With r2SCAN on r2SCAN+rVV10 geometries, we obtain for the reaction Si-N + HBr → Si-Br + H-N of one molecule with one Si-N bond in amorphous Si40O40N18C10H14 cell representing SiOCN with 11 at.% H (for one 1.69 Å bond between the attacked Si (bound to 2 O, 2 N) and the leaving N (bound to 1 H, 2 Si, at 117° and 135° to the bond), selected for a low-energy transition state) (remark: the same calculation in r2SCAN+rVV10 missed its lab check on reaction energies; the glass is a bond-switching model; the attacked bond doesn't fully break) a ΔEr with respect to the isolated gas molecule and the empty glass host (exothermic if < 0) of -0.12 eV.
Calculations on the reaction SiBr3N(CH3)2* → SiBr2N(CH3)2* + Br* on Si-terminated HfSi(210) (axes b < c < a) with RPBE//rev-vdW-DF2 (remark: not checked against measurements; a bond is so stretched that an adsorbate may be little more than its pieces) yield a ΔE of reaction with adsorbates at infinite separation of -1.16 eV.
Calculations on Al(CH2CHCH2)(C2H5)2(a) → Al(CH2CHCH2)(C2H5)(a) + C2H5(a) at the Al-terminated NiAl(100) surface with optB88-vdW//rev-vdW-DF2 (remark: this method puts whole depositions too far uphill) yield a ΔE of reaction with adsorbates at infinite separation of -0.66 eV.
Calculations on the reaction SnH3* + H* → SnH2* + H2(g) (elimination from an adsorbed fragment; the group's H leaves with the other site's H) at the two atoms of one dimer (Ge-SnH3 and Ge-H) on 2×1-reconstructed Ge(001), otherwise H-terminated (cell cross-section 2.56 nm² parallel to the surface) with HSE06-D3(BJ)//r2SCAN+rVV10 with a ωB97M-V cluster correction (remark: not checked against measurements; the path's product lies well above the lowest) yield a reaction energy ΔEr to the isolated products of 1.73 eV, a ΔE_rxn (adsorbed products, before desorption) of 1.60 eV and a desorption energy of the gaseous product of 0.13 eV.
With r2SCAN+rVV10, we obtain for the etch step (*Si)2(*SiF)SiF → the surface without it + SiF2(g) (SiF2 leaving, with its neighbour's F; doped with P; P in place of a subsurface Si, two bonds from the site) on F-terminated Si(100)-(2×1) (one F per dimer atom) (computational cell spanning 1.18 nm² in the surface plane) (remark: not checked against measurements; a state is metallic, and so sensitive to the k-mesh) a reaction energy (to the separated products, at the best site found) of 4.27 eV.
Calculations on the reaction Sc-O + HF → Sc-F + H-O of one molecule with one Sc-O bond in amorphous-phase Sc2O3 (one typical site: 2.03 Å bond, attacked Sc with 6 O neighbors, leaving O with 4 Sc neighbors, angles to the bond 92°, 98° and 119°) with r2SCAN on r2SCAN+rVV10 geometries (remark: the same calculation in r2SCAN+rVV10 missed its lab check on reaction energies; a learned potential made the glass; other bonds change too; the search is unsure in glasses with a metal; the molecule falls apart with no barrier; the attacked bond doesn't fully break; includes a lasting rearrangement of the glass) yield a ΔEr with respect to the isolated gas molecule and the empty glass host (exothermic if < 0) of 0.02 eV.
With rev-vdW-DF2, we obtain for the reaction Si2H6* → 2 SiH3* on Ir(111) precovered with 2.5 Me-amd per nm² (1.61 nm² cell, Me-amd: N,N'-dimethylacetamidinate) (remark: not checked against measurements; it may split as it lands; a bond is so stretched that an adsorbate may be little more than its pieces) a ΔE of reaction with adsorbates at infinite separation of -3.65 eV.
Calculations on the elementary step CH2CCHCCH* → CH2CCHCC* + H* on the Al/Cu-terminated η2-CuAl(001) surface, with cell axes ordered b < c < a with optB88-vdW//rev-vdW-DF2 (remark: not checked against measurements) yield a ΔE of reaction with adsorbates at infinite separation of 0.14 eV.
With r2SCAN+rVV10, we obtain for the reaction GaCl2* → GaCl* + Cl* (decomposition of an adsorbed fragment; the group's Cl moves to a surface Al atom that is three or more bonds from its site, and its Ga atom bonds to a surface N atom that is two bonds from its site) at two bonded surface atoms (Al-H and N-GaCl2) on otherwise clean AlN(10-10) (1.23 nm² cell) (remark: not checked against measurements; the initial surface has a lower form; the surface rearranged as it relaxed) an E_rxn of -0.55 eV.
With RPBE//rev-vdW-DF2, we obtain for the loss of one I atom from adsorbed SiClI2 to the Co/Si-terminated CoSi2(110) surface, leaving SiClI* and I* (remark: not checked against measurements) a ΔE of reaction with adsorbates at infinite separation of -0.24 eV.
Calculations on CH2CHCHCH2(ads) → CH2CHCHCH(ads) + H(ads) on the Rh(100) surface with r2SCAN+rVV10//rev-vdW-DF2 (remark: not checked against measurements) yield a ΔE of reaction with adsorbates at infinite separation of -0.07 eV.
With RPBE//rev-vdW-DF2, we obtain for the loss of one H atom from adsorbed AlH(CH3)2Cl to the Al/Ru-terminated RuAl(110) surface, leaving Al(CH3)2Cl* and H* (remark: this method puts whole depositions too far uphill) a ΔE of reaction with adsorbates at infinite separation of -0.62 eV.
With RPBE//rev-vdW-DF2, we obtain for the reaction Si2H6* → 2 SiH3* on Ni-terminated δ-Ni2Si(100) (axes b < a < c) precovered with 2.9 CH2CHCH2 per nm² (1.05 nm² of surface per periodic cell) (remark: not checked against measurements; the layer rearranges into a higher form than its reference, and a lower one may exist; it may split as it lands) a ΔE of reaction with adsorbates at infinite separation of -0.28 eV.
Calculations on the reaction SiH2I2* → SiH2I* + I* on Si-terminated C54-TiSi2(111) precovered with 4.4 CH3CH(CH3)O per nm² (1.36 nm² cell) with RPBE//rev-vdW-DF2 (remark: not checked against measurements; the surface itself rearranges; the layer rearranges into a lower form than its reference; an adsorbed state may be short-lived; the layer rearranges into a higher form than its reference, and a lower one may exist; the layer has a lower arrangement that the search missed; the search may have missed a lower arrangement of the layer) yield a ΔE of reaction with adsorbates at infinite separation of 2.07 eV.
Calculations on the reaction Al(C2H5)3Cl* → Al(C2H5)2Cl* + C2H5* on Al-terminated D0₂₃-ZrAl3(110) with optB88-vdW//rev-vdW-DF2 (remark: this method puts whole depositions too far uphill) yield a ΔE of reaction with adsorbates at infinite separation of -0.51 eV.
Calculations on CH3NN(ads) → CH2NN(ads) + H(ads) on the Pt(111) surface with RPBE//rev-vdW-DF2 (remark: not checked against measurements) yield a ΔE of reaction with adsorbates at infinite separation of 0.31 eV.
With optB88-vdW//rev-vdW-DF2, we obtain for CH3CH2CH3* → CH3CHCH3* + H* on Al/Cu-terminated θ-CuAl2(101) (remark: not checked against measurements) a ΔE of reaction with adsorbates at infinite separation of 0.23 eV.
Calculations on the reaction Si-O + CH3OH → Si-OCH3 + H-O of one molecule with one Si-O bond in porous organosilicate glass (SiCOH) with two methyl groups to three Si (modelled as Si27C18O45H54) (at one 1.64 Å bond picked for a low transition state, with the attacked Si bonded to 3 O and 1 C, and the leaving O to 2 Si at an angle of 128° to the bond) with PBE0-D3(BJ) on r2SCAN+rVV10 geometries (remark: the same calculation in r2SCAN+rVV10 missed its lab check on reaction energies; the glass is a bond-switching model) yield a ΔEr with respect to the isolated gas molecule and the empty glass host (exothermic if < 0) of -0.33 eV.
Calculations on the etch step Br2(g) → Br (on 1 O) + Br (on 2 Zr), with the surface's O-Zr and Zr-O formed, and O-Zr and Zr-O parted (Br2 breaking its Br-Br bond) on clean (001)-oriented slab of monoclinic ZrO2 (simulation cell with a 1.07 nm² cross-section parallel to the surface) with r2SCAN+rVV10 (remark: not checked against measurements; the surface is metastable, as it has a lower form) yield a reaction energy from the separated reactants to the product of -1.61 eV.
Calculations on the reaction W(CH3)* → W* + CH3* on Si-terminated tetragonal WSi2(112) precovered with 14.5 Si per nm² (1.24 nm² of surface per periodic cell) with RPBE//rev-vdW-DF2 (remark: this method puts whole depositions too far uphill; the surface itself rearranges; an adsorbed state may be short-lived; the search may have missed a lower arrangement of the layer) yield a ΔE of reaction with adsorbates at infinite separation of -1.12 eV.
With RPBE//r2SCAN+rVV10, we obtain for the etch step *YF3 + *O + HF(g) + HF(g) → *YF3-F + *O-H + HF(g) (HF splitting its H-F bond over YF3 and O, with a second HF as the proton's relay) on bixbyite-structure Y2O3(111) after fluorination, 9.3 F·nm⁻² (computational cell spanning 1.94 nm² in the surface plane) (remark: not checked against measurements; an adsorbed atom ends beneath the surface; the surface has many forms, and lower ones may exist) a reaction energy ΔE at the most favourable site found (isolated reactants to isolated products) of -0.17 eV.
Calculations on the reaction Hf(cyclo[CCHCHCHCH])(NH)Cl* → Hf(cyclo[CCHCHCHCH])Cl* + NH* on Hf/N-terminated HfN(100) with rev-vdW-DF2 (remark: this method puts whole depositions too far uphill) yield a ΔE of reaction with adsorbates at infinite separation of 1.73 eV.
Calculations on CH3N* → CH3* + N* on the Mo/Si-terminated (110) surface of tetragonal MoSi2 with optB88-vdW//rev-vdW-DF2 (remark: not checked against measurements) yield a ΔE of reaction with adsorbates at infinite separation of -0.02 eV.
Calculations on the reaction Sr-O + NH3 → Sr-NH2 + H-O of one molecule with one Sr-O bond in amorphous-phase SrTiO3 (at one 2.5 Å bond picked as typical, with the attacked Sr bonded to 8 O, and the leaving O to 1 Ti and 4 Sr at angles of 87°, 95°, 104° and 105° to the bond) with r2SCAN on r2SCAN+rVV10 geometries (remark: the same calculation in r2SCAN+rVV10 missed its lab check on reaction energies; a learned potential made the glass; other bonds change too; the search is unsure in glasses with a metal; the attacked bond doesn't fully break) yield a ΔEr with respect to the isolated gas molecule and the empty glass host (exothermic if < 0) of 1.33 eV.
With r2SCAN on r2SCAN+rVV10 geometries, we obtain for the reaction Se-Se + HBr → Se-Br + H-Se of one molecule with one Se-Se bond in amorphous-phase GeSe2 (at one 2.41 Å bond picked for a low transition state, with the attacked Se bonded to 1 Ge and 1 Se, and the leaving Se to 1 Ge and 1 Se at an angle of 86° to the bond) (remark: the same calculation in r2SCAN+rVV10 missed its lab check on reaction energies; a learned potential made the glass) a ΔEr with respect to the isolated gas molecule and the empty glass host (exothermic if < 0) of 0.90 eV.
Calculations on the reaction Y-O + NH3 → Y-NH2 + H-O of one molecule with one Y-O bond in amorphous-phase Y2Si2O7 (at one representative 2.37 Å Y–O bond, attacked Y coordinated by 7 O, leaving O by 1 Si and 2 Y at 87° and 129° to that bond) with r2SCAN+rVV10 (remark: this method missed its lab check on reaction energies; a learned potential made the glass; other bonds change too; the search is unsure in glasses with a metal; the attacked bond doesn't fully break) yield a ΔEr with respect to the isolated gas molecule and the empty glass host (exothermic if < 0) of 1.85 eV.
Calculations on the reaction Si-C + H2 → Si-H + H-C of one molecule with one Si-C bond in amorphous Si46N32C26H28 (SiCN:H, [H] = 21 at.%) (averaged over 3 representative bonds) with r2SCAN on r2SCAN+rVV10 geometries (remark: the same calculation in r2SCAN+rVV10 missed its lab check on reaction energies; the glass is a bond-switching model; this glass's gap and easiest reactions may be those of defects) yield a ΔEr with respect to the isolated gas molecule and the empty glass host (exothermic if < 0) of 1.70 eV.
With RPBE//rev-vdW-DF2, we obtain for the splitting of surface-bound Al(CH3)2Cl into adsorbed Al(CH3)2 and one chlorine adatom on the aluminum-terminated (110) face of Al3Ta precovered with 8.6 carbon atoms per square nanometer (1.4 nm² of surface per periodic cell) (remark: this method puts whole depositions too far uphill; the surface itself rearranges; an adsorbed state may be short-lived; it may split as it lands; the layer rearranges into a higher form than its reference, and a lower one may exist; the layer rearranges into a lower form than its reference; the layer has a lower arrangement that the search missed; may include a further rebuilding of the surface) a ΔE of reaction with adsorbates at infinite separation of -0.45 eV.
Calculations on the reaction In(CH3)3(g) → In(CH3)2* + CH3* (dissociative adsorption; In(CH3)2 goes to the P atom and CH3 to the Ga atom) at two bonded surface atoms (bare Ga and bare P) on clean GaP(110) surface (calculated in a cell of 1.25 square nanometers) with RPBE//r2SCAN+rVV10 (remark: not checked against measurements) yield a reaction energy relative to the separated reactants of -0.59 eV.
Calculations on CH3CH2I(a) → C2H5(a) + I(a) on the Mo(110) surface with a preadsorbed fluorine density of 10.7 atoms/nm² (1.12 nm² of surface per periodic cell) with r2SCAN+rVV10//rev-vdW-DF2 (remark: not checked against measurements; the layer rearranges into a higher form than its reference, and a lower one may exist; the layer has a lower arrangement that the search missed) yield a ΔE of reaction with adsorbates at infinite separation of -1.83 eV.
Calculations on the reaction Si-O + NH3 → Si-NH2 + H-O of one molecule with one Si-O bond in amorphous SiOₓ with x = 1.5 (modelled as Si44O66) (lowest found in a search over such bonds) with rev-vdW-DF2 on r2SCAN+rVV10 geometries (remark: the same calculation in r2SCAN+rVV10 missed its lab check on reaction energies; the glass is a bond-switching model) yield a ΔEr with respect to the isolated gas molecule and the empty glass host (exothermic if < 0) of 0.03 eV.
With r2SCAN+rVV10, we obtain for the reaction BH2* → BH* + H* (decomposition of an adsorbed fragment; the group's H moves to a surface C atom that is bonded to its site) at the two atoms of one dimer (C-BH2 and bare C) on otherwise H-passivated diamond(001)-2×1 (cell cross-section 1.01 nm² parallel to the surface) (remark: not checked against measurements; other bonds change too; the surface rearranged as it relaxed) a ΔrE of 0.37 eV.